Simulation summary

According to revPBE, ordered Ti$_{0.5}$Zr$_{0.5}$Sn$_{0.5}$Si$_{0.5}$O$_4$ in P-1 (remark: doubtful: it includes the strain energy of another functional's geometry) has an energy of mixing from TiSn2SiO8 and TiZr2SiO8 in the C2/m structure of 12.04 meV/atom.